Computed values

compound & symmetry & case & method & remark & ionization energy [eV] \\
\hline
(101)-oriented Zn4SbTe2I surface & I-42m & - & r2SCAN & - & 5.47 \\
(110)-oriented Ti2PoO6 surface & P-1 & - & r2SCAN & - & 6.91 \\
gallium aluminum phosphide (GaAlP2) & I-42d & (102) facet & r2SCAN & - & 5.77 \\
In2W3O12 & Pbcn & (100) surface & r2SCAN & - & 8.26 \\
gadolinium bismuth iron oxide (GdBiFe2O6) & Pmn2_1 & (010) facet & r2SCAN & - & 5.59 \\
rubidium rhenium oxide (Rb3ReO5) & P-1 & (010) facet & r2SCAN & - & 4.44 \\
(100)-oriented Mo4SiO8 surface & F-43m & - & r2SCAN & - & 3.43 \\
(105)-oriented Fe2Pr2O3Te2 surface & I4/mmm & - & r2SCAN & 4f levels left out & 3.79 \\